Simulation summary

Formula; Symmetry; Theory; Theoretical band gap [eV]
hexagonal HfNb₂WN₄; P6̄m2; hybrid DFT (HSE06); 0.00